Crystal & Space group & Functional & Result \\
\hline
SrLaY2Co & P4/mmm, no. 123 & r2SCAN meta-GGA & largest local spin moment inside an integration sphere 0.84 μ_B \\
Ag3MgF7 & C2/m, no. 12 & r2SCAN meta-GGA & largest local spin moment inside an integration sphere 0.48 μ_B \\
YZrFe2Ge2C & Cm, no. 8 & r2SCAN meta-GGA & largest local spin moment inside an integration sphere 2.29 μ_B \\
MnAs2 & Pnnm, no. 58 & r2SCAN meta-GGA & largest local spin moment inside an integration sphere 3.26 μ_B; energy change from the most favourable altermagnetic order to the most favourable competing order -93 meV per magnetic atom \\